Computed values

Calculations on BaPbZr2O6 [P4/mmm] with SevenNet-l3i5 (machine-learned potential) yield a B0 of 149 GPa.